According to HSE, CsRbS (F-43m) has an incompressibility of 17 GPa.
According to MACE-MPA-0 (machine-learned potential), Sr2InSbO6 (C2/m) has an incompressibility of 131 GPa.
According to GGA-PBEsol, Mg2As2S4BrCl (Cm) has an incompressibility of 34 GPa.
At the GGA-PBEsol level, FrBiCl6 (R-3) shows an incompressibility of 8 GPa.
At the GGA-PBEsol level, WCo8 (I4/mmm) shows an incompressibility of 257 GPa.
At the BLYP+D3(BJ) level, Ba2MgS2I2 (I4/mmm) shows an incompressibility of 37 GPa.
According to HSE, ZrCoCuZn (F-43m) has an incompressibility of 123 GPa.
According to GGA-PBEsol, Nb2PtCu (I4/mmm) has an incompressibility of 215 GPa.